Calculated properties

With DFT-r2SCAN, we obtain for the (100) surface of AgAsSeS in Pm (ending in S over As) a work function of 5.43 eV.

With DFT-r2SCAN, we obtain for cubic Ag16Ca6N(1 0 0) in Im-3m (Ca4Ag4N-terminated, with 4 Ag beneath) a work function of 3.10 eV.

With DFT-r2SCAN, we obtain for hexagonal In3PtPd2Zr3(11-21) in P-62m (terminated by 2 Pd, with 2 Zr beneath) a work function of 4.03 eV.

Calculations on tetragonal CrTa2B2(1 1 0) in P4/mbm (terminated by half a layer of B, with Ta2B2 beneath) with DFT-r2SCAN yield a work function of 4.99 eV.

With DFT-r2SCAN, we obtain for tetragonal RuMn2V3(1 0 0) in P4/mmm (Mn2Ru-terminated, with 3 V beneath) a work function of 3.90 eV.

Calculations on hexagonal silver nickelate(0001) in P63/mmc (O-terminated, with Ni beneath) with DFT-r2SCAN yield a work function of 7.59 eV.

Calculations on CrB-type strontium monosilicide(1 1 0) in Cmcm (Sr-terminated, with Si beneath) with DFT-r2SCAN yield a work function of 2.33 eV.

With DFT-r2SCAN, we obtain for tetragonal Co2EuAs2(0 0 1) in I4/mmm (Eu-terminated, with As beneath) a work function of 2.50 eV.

With DFT-r2SCAN, we obtain for the (100) surface of Y4GeSi3 in Pmm2 (ending in Y2GeSi over Y2Si2) a work function of 3.17 eV.

With DFT-r2SCAN, we obtain for orthorhombic MnTb3B7(0 0 1) in Cmcm (Tb-terminated, with B beneath) a work function of 2.83 eV.

Calculations on tetragonal Pt2CaSi2(1 0 1) in P4/nmm (terminated by half a layer of Ca, with PtSi beneath) with DFT-r2SCAN yield a work function of 3.38 eV.

Calculations on hexagonal Nb3Ba4O12(0001) in P63mc (Ba-terminated, with 3 O and Nb beneath) with DFT-r2SCAN yield a work function of 5.15 eV.

With DFT-r2SCAN, we obtain for orthorhombic Ba6Ge5N2(0 1 1) in Pmmn (Ge-terminated, with Ba (out of BaGe) and Ge beneath) a work function of 2.45 eV.

Calculations on hexagonal InCuLa(0001) in P-62m (Cu2In3-terminated, with La3Cu beneath) with DFT-r2SCAN yield a work function of 4.31 eV.

With DFT-r2SCAN, we obtain for monoclinic Pd7Se2(1 0 0) in P21/c (Pd-terminated, with Pd beneath) a work function of 4.86 eV.

Calculations on the (100) surface of BaRu4Sb12 in Im-3 (ending in BaSb4 over 4 Sb) with DFT-r2SCAN yield a work function of 4.03 eV.

With DFT-r2SCAN, we obtain for orthorhombic Cu3Ni(0 0 1) in Cmmm (terminated by 2 Cu, with NiCu beneath) a work function of 4.65 eV.

Calculations on anti-Th3P4-type Y4Sb3(1 0 0) (terminated by 2 Y, with 2 Sb beneath) with r2SCAN+rVV10 yield a work function of 3.14 eV.

Calculations on tetragonal Rh5Mg2GeB2(2 1 0) in P4/mbm (Mg-terminated, with 2 Rh (out of Rh3Ge) and Mg beneath) with DFT-r2SCAN yield a work function of 4.29 eV.

With DFT-r2SCAN, we obtain for the (001) surface of YPd2Si2 in I4/mmm (ending in Si over 2 Pd) a work function of 4.60 eV.

Calculations on orthorhombic SnAuCa(0 0 1) in Imm2 (terminated by half a layer of Ca, with 2 Au beneath) with DFT-r2SCAN yield a work function of 3.11 eV.

Calculations on rhombohedral Ag6BaF12(0001) in R-3m (Ag6BaF12-terminated, with Ag6BaF12 beneath) with DFT-r2SCAN yield a work function of 5.85 eV.

With DFT-r2SCAN, we obtain for the (100) surface of Y3Ru4Ge13 in Pm-3n (ending in YGe3 (out of Y2Ge5) over 2 Ge) a work function of 4.12 eV.

Calculations on the (110) surface of La21Mn8C12Bi7 in Fm-3m (ending in 2 Bi over 2 La and 4 La) with DFT-r2SCAN yield a work function of 2.94 eV.